RPBE gives Mn$_\text{Sc}$ in ScAl$_3$ in Pm-3m, #221 a m$_{loc}$(Mn defect), sign relative to the total moment of the cell of 3.15 μB.

RPBE predicts that Mn$_\text{Al}$ in Al$_2$Cu in I4/mcm, #140 has a m$_{loc}$(Mn defect), sign relative to the total moment of the cell of 3.57 μB.

RPBE gives Mn on Co's site in CoSi in P213 (remark: it's magnetic in only some functionals) a m$_{loc}$(Mn defect), sign relative to the total moment of the cell of 0.00 μB.

RPBE predicts that Mn on Mo's site in Mo in Im-3m (remark: it's magnetic in only some functionals) has a m$_{loc}$(Mn defect), sign relative to the total moment of the cell of 2.81 μB.

DFT (PBEsol) gives Mn$_\text{Ti}$ in TiSi$_2$ in Fddd, #70 (lattice parameters ordered a < b < c) (remark: it's magnetic in only some functionals) a m$_{loc}$(Mn defect), sign relative to the total moment of the cell of 0.00 μB.

DFT (PBEsol) gives Mn$_\text{Ru}$ in Ru in P6$_3$/mmc, #194 (remark: it's magnetic in only some functionals) a m$_{loc}$(Mn defect), sign relative to the total moment of the cell of 1.39 μB.

RPBE gives Mn$_\text{Mo}$ in MoSi$_2$ in I4/mmm, #139 (remark: it's magnetic in only some functionals) a m$_{loc}$(Mn defect), sign relative to the total moment of the cell of 0.58 μB.